Computed values

Task: estimate the HSE06+D3 result for SbOBr (P4/nmm).
Answer: calculated minimum direct band gap 3.110 eV and harmonic average of the effective mass of holes over crystal directions 0.735 mₑ

Task: estimate the mBEEF result for ZnSnPb2Te4 (P4/mmm, No. 123) (under 4 GPa pressure).
Answer: D(E) averaged from about 0.2 eV below to about 0.2 eV above EF 0.184 states/eV per atom